Si (space group Fd-3m), under a constant hydrostatic tension of 2 GPa, in tension along [111], other stresses relaxed, stress and strain counted from the hydrostatic state by DFT (r2SCAN) -> volume change (at 15% tensile strain) 12.3 %, volume change (at 17.5% tensile strain) 14.6 %, volume change (at 20% tensile strain) 16.9 %
Ru(0001) (clean surface), ordered monolayer of the thiol C12H23F3S (R-SH → RS* + ½ H2, R = 12,12,12-trifluorododecyl), coverage 4.54 molecules nm⁻², 2 per surface cell by optB88-vdW on rev-vdW-DF2 geometries (remark: not checked against measurements; noisy by about 0.05 eV) -> work function of the uncoated surface 5.32 eV
H₂O adsorbed on α-cristobalite SiO₂(101) with 4.9 OCH₃ per nm², intact molecule, surface coverage 0.61 nm^-2 by RPBE-D3//r²SCAN+rVV10 (remark: not checked against measurements; at best metastable, as a reacted form is lower in r2SCAN+rVV10) -> adsorption energy (negative if bound) -0.38 eV
hydroxylated α-Al2O3(0001), with 15.3 bridging OH per nm², O atom (bonded to W) of intact adsorbed WOF4, coverage 0.73 per nm² by PBEsol ΔSCF on r²SCAN+rVV10 geometries (remark: not checked against measurements; less sure, as electrons probably drifted into a level that the hole pulls down) -> core-level O 1s binding-energy shift (relative to O bonded to W in gaseous WOF4) -3.05 eV
phosphosilicate glass (P/Si molar ratio 0.125, simulated as Si₃₂P₄O₇₄), reaction P-O + NH3 → P-NH2 + H-O of one molecule with one P-O bond, local environment of one typical 1.57 Å bond: 4 O around the attacked P, 1 P and 1 Si around the departing O, with a 134° bond angle at the latter by r²SCAN+rVV10 (remark: barely checked against measurements; the glass is a bond-switching model; probably about 0.2 eV too low, to judge by coupled cluster on molecules; the highest of 2 saddles; the H passes by way of another atom; a higher saddle may lie on the way) -> transition-state energy (relative to the free gas and the empty glass) 1.38 eV, activation barrier (from the molecule's lowest state beside the bond) 1.83 eV
Si₃Ge (space group P-4m2) in which As replaces 3.12% of the Ge atoms (3.8×10²⁰ cm⁻³), atomically ordered alloy, neutral dopants on a regular lattice, r2SCAN cell of the dopant-free crystal, SOC off by LAK on r²SCAN geometries (remark: the same calculation in HSE06 missed its lab check; the sampled k-points may miss some valleys) -> optical effective mass (undoped host with as many electrons in jellium) 0.440 m_e, unscreened plasma energy (undoped host with as many electrons in jellium) 1.09 eV
cobalt cluster (n = 6) on a graphene support, lowest-energy geometry found, no chemical reaction with the support by r²SCAN+rVV10 (remark: this method missed its lab check; the reference is hcp Co, though this method puts fcc lower) -> energy per atom relative to the bulk metal 2.28 eV
bare (110) face of tungsten, reaction [C2H3O2]* + AlMe3 → Me* + [C2H3O2]AlMe2* (AlMe3 = trimethylaluminium) at a full inhibitor layer of acetic acid (bound by AcOH → C2H3O2* + ½ H2; 7.4 per nm²), less one molecule per cell,, 1.48 nm² surface unit cell by rev-vdW-DF2//r²SCAN+rVV10 (remark: not checked against measurements; from a constrained structure, not a true saddle) -> transition-state energy (relative to the separated reactants) 2.51 eV, activation barrier (from the adsorbed state) 2.51 eV
Aurivillius-phase SrBi₂Ta₂O₉ (space group Cmc2₁, no. 36), Hᵢ center by HSE06 + a hydrogenic model with r²SCAN's band mass (remark: a lower state may be missing; the host's gap is unsure) -> transition level above valence band (+1/0) 3.79 eV, transition level below conduction band (+1/0) 0.00 eV
acid dissociation [VOCl₂(H₂O)₃]⁺ ⇌ [VOCl₂(OH)(H₂O)₂] + H⁺ in water by DLPNO-CCSD(T)/CBS//B3LYP-D4 plus ωB97M-V/SMD solvation with no outer waters and a literature proton hydration energy (remark: the same calculation in ωB97M-V/SMD missed its lab check; the method's mean absolute error on like measurements is 4.4 log units) -> pKa at 25 °C -10.3
uncoated Cu₂O(111) substrate, ordered monolayer of the thiol C12H10S (R-SH → RS* + H*, R = biphenyl-4-yl, H* on a surface anion), coverage 4.84 molecules nm⁻², 3 per surface cell by optB88-vdW on rev-vdW-DF2 geometries (remark: this kind of calculation missed its lab check; such changes were mostly too negative; a non-stoichiometric surface may be more stable; the molecules pull a cation off the surface, and may etch it) -> change in work function on coating (the step in the vacuum level, with no band bending) -1.42 eV
LuAg₂ (space group I4/mmm, no. 139), geometry optimized at the r²SCAN level by LAK + Boltzmann transport with a constant mean free path (remark: not checked against measurements) -> transverse orbital magnetoresistance Δρ/ρ (averaged over three axes, with field times mean free path at 100 T nm) 0.69 %, transverse orbital magnetoresistance Δρ/ρ (averaged over three axes, with field times mean free path at 1000 T nm) 20 %, longitudinal orbital magnetoresistance Δρ/ρ (averaged over three axes, with field times mean free path at 100 T nm) 0.26 %, longitudinal orbital magnetoresistance Δρ/ρ (averaged over three axes, with field times mean free path at 1000 T nm) 11 %
β-Si₃N₄, (C_Si + Mg_Si) complex, charge -2, atom: Mg with 4 N at 1.94 to 2.02 Å, part of the defect by HSE06 ΔSCF on r²SCAN geometries (remark: such values missed their lab check, which had only other elements; the frozen core may make Mg's shifts 10 to 20% too large) -> core-level Mg 2p binding-energy shift (relative to Mg on Si's site at charge -2) 0.60 eV
the product complex of the gas-phase silylation Mo(CH2CHCH2)Cp(CO)2 + SiH4 → Mo(SiH3)Cp(CO)2 + CH3CHCH2, singlet by PW6B95-D3(BJ)//ωB97X-D3(BJ) (remark: not checked against measurements) -> enthalpy at 298 K relative to the separated reactants -13.5 kJ/mol
single Cd adatom on free-standing monolayer h-BN containing a B monovacancy with its 3 edge atoms substituted by O by HSE06+rVV10 on r²SCAN+rVV10 geometries (remark: not checked against measurements) -> barrier to pass through the sheet from where it lands 4.71 eV
amorphous Al₂O₃ film on SnO(001), mean line of the regular Al atoms inside the amorphous Al2O3 in a stack by PBEsol ΔSCF on HSE06+D3(BJ) geometries (remark: one small model of the interface) -> core-level Al 2p binding energy (from the valence band maximum of SnO, calibrated to one measured line) 75.37 eV
amorphous indium gallium zinc oxide with an atomic ratio of In:Ga:Zn = 3:1:1, Ga atom (bonded to 4 O at 1.83 to 1.87 Å), quenched structure 4, no defects by LAK on r²SCAN geometries (remark: such values missed their lab check; a learned potential made the glass) -> quadrupole coupling C_Q of ⁷¹Ga -14.9 MHz
the reaction HN(CH3)2* → CH3NHCH2* + H* on Ni-terminated δ-Ni2Si(100) (axes b < a < c) by optB88-vdW//rev-vdW-DF2 (remark: the same calculation in rev-vdW-DF2 missed its lab check) -> activation barrier from the adsorbed reactant 1.13 eV, energy of the transition state relative to the gas-phase reactant -0.43 eV
*CH₃CH(CH₃)OH → *CH₃CH(CH₂)OH + *H over Mo(110) by r²SCAN+rVV10//rev-vdW-DF2 (remark: the same calculation in rev-vdW-DF2 missed its lab check) -> activation barrier from the adsorbed reactant 0.69 eV, energy of the transition state relative to the gas-phase reactant -0.50 eV
a 2-atom Ag cluster on a free monolayer of MoS2, with one top S in 16 missing, lowest form found, unreacted with the surface by rev-vdW-DF2 (remark: the same calculation in r2SCAN+rVV10 missed its lab check; each separated part has a vacancy of its own; a much lower form may have been missed; a cluster changed between flat and heaped in this method; the flat form isn't level) -> binding energy per atom against isolated adatoms (positive if bound) -0.57 eV, energy to detach one atom as an isolated adatom -1.15 eV
oxygen vacancy with 2 incorporated hydrogen atoms near the interface of amorphous Al₂O₃ on amorphous In₃GaZn₂O₈, d_int = 0.4 Å (in a-Al₂O₃, from interface #1) by DFT (r2SCAN) (remark: one site in one model; the passivant doesn't stay bonded at the defect; this method missed its lab check) -> O-H bond length (charge state +4) 0.984 Å, harmonic O-H stretch wavenumber (charge state +4) 3355 cm-1, anharmonic O-H stretch wavenumber (charge state +4) 3071 cm-1, harmonic O-D stretch wavenumber (charge state +4) 2442 cm-1, anharmonic O-D stretch wavenumber (charge state +4) 2293 cm-1
HfZrO₄ (space group Pc, no. 7), Ga_Hf center, polar orthorhombic phase, Hf and Zr in alternate (001) planes, charge +1, spin 1, about C1 symmetry, nucleus: Zr with 7 O at 2.02 to 2.35 Å, 2.35 Å from the atom with the most spin by PBEsol on HSE06 geometries (remark: a lower, rearranged state exists) -> quadrupole coupling eQVzz/h of ⁹¹Zr -37.5 MHz, net spin on the atom (in its Voronoi cell) -0.010 electrons
ZnInGaO₄ (space group R3m, no. 160), Li_Zn center, modeled as ordered, 1 x 10^20 defects per cm^3 of charge -1, ignoring phonon scattering by free carriers, mean over all directions by PBEsol (partly with r²SCAN force constants) + T-matrix and Boltzmann transport (remark: the same calculation in r2SCAN missed its lab check on dopants that give free carriers; the defect's scattering is probably a little low; the real, disordered material conducts heat much less well) -> lattice thermal conductivity at 300 K (with only the defect's force-constant change) 21.3 W/(m K)
gas-phase dissociative ionization e⁻ + Ir(C5Me5)(CO)2 → Ir(C5Me5)(CO)⁺ + CO + 2 e⁻ by B2GP-PLYP-D3(BJ)//ωB97X-D3(BJ) (remark: not checked against measurements) -> thermochemical threshold energy at 0 K 9.23 eV
Zn/Si co-substituted wurtzite AlN with cation-site fractions of 16.7% Zn and 16.7% Si, (0001) film, 0% biaxial strain, one Al₃₂Zn₈Si₈N₄₈ SQS by DFT (LDA) (remark: not checked against measurements) -> longitudinal sound speed along c at open circuit 10.19 km/s
CH₃C(C)O_ads → CH₃CC_ads + O_ads on aluminum-terminated RuAl(100) by harmonic transition-state theory on rev-vdW-DF2 (remark: this method missed its lab check on barriers) -> log10 of the forward rate constant in s⁻¹ (200 °C) -2.1, log10 of the forward rate constant in s⁻¹ (300 °C) 0.6, log10 of the forward rate constant in s⁻¹ (400 °C) 2.4, log10 of the backward rate constant in s⁻¹ (300 °C, per site at unit coverages) 2.4
parallel-stacked PtSe₂ (top)/GaSe (bottom) bilayer in the AbbA BcA configuration, stacking sequence read from the bottom up, capital letters denote anions, lattice-matched by strain by optB86b-vdW (remark: not checked against measurements; sensitive to the choice of valence shells) -> interlayer spacing between the facing atomic planes 3.051 Å
slab model of the tetragonal HfO₂ (101) surface (P42/nmc, free-standing, 6 cation layers), indexed on a 3.6 × 3.6 × 5.2 Å cell, bare, doped with 1 Ti for Hf per 45 Å² cell, dopants in the second cation layer by r²SCAN on r²SCAN+rVV10 geometries (remark: the same calculation in r2SCAN+rVV10 missed its lab check; the doped film is only metastable) -> segregation energy from the film's middle (negative if favorable) -0.085 eV per Ti
pseudomorphic Al overlayer on Hf(0001), 3 ML by r²SCAN+rVV10 (remark: the slab's magnetism may be an artefact) -> work function 4.35 eV, shortest distance from the first layer to substrate Hf 2.96 Å, magnitude of the top layer's Hirshfeld spin moment per atom 0.00 μB
w-AlN, Ag_Al center, charge state -2, free-carrier scattering neglected, directionally averaged by PBEsol (partly with r²SCAN force constants) + T-matrix and Boltzmann transport (remark: the same calculation in r2SCAN missed its lab check on dopants that give free carriers; the defect's scattering is probably a little low; from a small supercell, whose images affect the defect strongly) -> threshold defect concentration (lowering the lattice thermal conductivity at 300 K by 10%) 2.6e+18 cm⁻³, threshold defect concentration (lowering the lattice thermal conductivity at 300 K by 50%) 4.4e+19 cm⁻³
gas-phase reaction CHCCHO → CHCCO + H by RPBE//PBE0-D3(BJ) -> reaction enthalpy at 298 K 319.0 kJ/mol
clean (100) surface of TiN, reaction toluidine → C7H8N* + H* (by N-H scission, with the H going to the surface's N; toluidine = p-toluidine), 1.16 nm² surface unit cell by r²SCAN+rVV10 -> length of the new H-N bond in the product 1.04 Å